Computed values

| formula | symmetry | case | theory | remark | result | experimental value |
|---|---|---|---|---|---|---|
| GeV(BO3)2 | R-3 | temperature: 300 | Boltzmann equation in the hybrid HSE06 | - | HSE06 mean relative line width of the phonon modes at 300 K from the Peierls-Boltzmann equation 0.71 %; off-diagonal fraction κ_OD/κ_L at 300 K from phonon Boltzmann transport at the HSE06 level 0.93 % | - |
| Tl2Ti2O7 | P21/m | - | DFT-r2SCAN | - | ΔH_f -2.15 eV atom⁻¹ | - |
| rhombohedral InCdSrSbO6 | No. 146 | - | DFT-HSE06 | - | magnetic moment 0.00 μB/atom | - |
| monoclinic Ga2Pd2O7 | No. 12 | - | DFT-r2SCAN | - | incompressibility 110 GPa | - |
| cubic AlCdLi2 | No. 216 | - | DFT-r2SCAN | - | ΔH_f -0.23 eV atom⁻¹ | - |
| Tl2GaTi(AsO4)3 | Cc | - | DFT-r2SCAN | - | atomic volume 14.8 Å^3/atom | - |
| rhombohedral TiZr6N6H2 | No. 160 | - | anisotropic Eliashberg theory in r2SCAN | - | anisotropic Eliashberg T_c (r2SCAN) 5.8 K | - |
| monoclinic GeNb2O6 | No. 15 | - | the Bethe-Salpeter equation (on r2SCAN's bands) | - | lowest singlet exciton binding energy from the Bethe–Salpeter equation 0.303 eV; singlet–triplet exchange splitting of the lowest exciton 67.2 meV; oscillator strength of the first bright exciton along its strongest polarization direction 4.1 per nm³; total oscillator strength of the lowest bright exciton 1.36 per nm³; energy of the first non-dark singlet exciton relative to the lowest singlet 0.000 meV; E(first bright exciton) − E(S_1) 0.000 meV | - |
| Cd2TeO5 | C2/c | - | DFT-r2SCAN | - | magnetic moment 0.00 μB/atom | - |
| monoclinic V3B8(100) | No. 12 | - | DFT-r2SCAN | - | surface energy 2.81 J/m2 | - |
| cubic Al3Ca2O6 | No. 217 | gap: G0W0 | the Bethe-Salpeter equation (on r2SCAN's bands, from G0W0's gap), with any spin-orbit correction | - | spin-orbit-corrected transition energy of the lowest dipole-allowed exciton 2.06 eV | - |
| cubic Co8Mn3ScSi4 | No. 221 | - | phonons alone in PBEsol, with the spins held in order, at 300 K | - | electron-phonon resistivity ρ_e-ph at T = 300 K 23.16 μΩ-cm; electron MFP for e-ph scattering ℓ_e-ph(300 K) 8.9 nm | - |
| orthorhombic Zn2CdI6(011) | No. 43 | - | r2SCAN+rVV10 | - | surface energy 0.17 J/m2 | - |
| monoclinic In2Na2Sb7As | No. 11 | - | DFT-r2SCAN | - | magnetic moment 0.00 μB/atom | - |
| triclinic Mg3Mn5O16B4 | No. 1 | - | r2SCAN+U | - | shear modulus of elasticity 66 GPa; Young's modulus 169 GPa | - |
| Y3Al3Cr2O12 | Ia-3d | - | r2SCAN+U | - | incompressibility 183 GPa | - |
| rhombohedral SnCd3Cu9Sb3Se12S | No. 146 | - | DFT-HSE06 | - | magnetic moment 0.00 μB/atom | - |
| BaGeP2 | I-42d | temperature: 300 | r2SCAN+rVV10 | - | r2SCAN BTE lattice thermal conductivity along c at 300 K 1.16 W m⁻¹ K⁻¹ | - |
| Al2SiO5 | Pnnm | - | r2SCAN, Reuss's bound at 300 K | - | r2SCAN-calculated K_Reuss at 300 K 148.0 GPa | bulk modulus 162 GPa (andalusite, 300 K) |
| hexagonal CuBa | No. 194 | - | DFT-r2SCAN | - | shear modulus of elasticity 7 GPa; Young's modulus 18 GPa | - |
| monoclinic NiHoSrH5 | No. 11 | - | DFT-r2SCAN | - | atomic volume 11.0 Å^3/atom | - |
| rhombohedral IrRh2 | No. 166 | wavelength: 633, thickness: 10 | DFT-PBEsol | - | mean absorption cross section per unit volume of a small sphere in water at wavelengths from 400 to 700 nm 6.6 μm² per μm³; mean absorption cross section per unit volume of a small sphere in water at wavelengths from 700 to 1350 nm 1.7 μm² per μm³; average interband ε_2 from 800 to 2500 nm 92.1 | - |
| trigonal Al2GaZnKP4 | No. 156 | - | DFT-PBEsol | - | shear modulus of elasticity 34 GPa; Young's modulus 86 GPa | - |
| CaCu3O4 | Pm-3n | - | r2SCAN+U | with a line 98% as strong at 510 cm⁻¹ | position of the strongest IR band 403 cm^-1 | - |
| Li2CuVSe2S2 | Pmm2 | - | DFT-HSE06 | - | calculated energy gap 2.17 eV | - |
| monoclinic Zr3La2N6 | No. 12 | - | DFT-HSE06 | - | ΔH_f -1.55 eV atom⁻¹ | - |
| hexagonal Ga3ScN4 | No. 186 | - | DFT-HSE06 | - | calculated energy gap 3.65 eV | - |
| cubic BiLi3O4 | No. 217 | temperature: 300 | Boltzmann equation in PET-MAD, on a structure that the potential relaxed and DFT didn't | - | average phonon linewidth as a percentage of frequency at 300 K from a BTE calculation with a machine learning potential (MLP) 10.97 % | - |
| MgNi(BO3)2 | R-3 | temperature: 300 | r2SCAN+U | - | c-axis lattice thermal conductivity at 300 K from the Boltzmann transport equation with r2SCAN+U 15.20 W m⁻¹ K⁻¹ | - |
| rhombohedral LaCs2S2 | No. 166 | - | vdW-DF3-opt2 | - | atomic volume 40.9 Å^3/atom | - |
| tetragonal Zn2HgSe3 | No. 119 | - | r2SCAN+rVV10 | - | ΔH_f -0.61 eV atom⁻¹ | - |
| cubic CdGd2O4 | No. 227 | - | DFT-r2SCAN | - | ΔH_f -2.91 eV atom⁻¹ | - |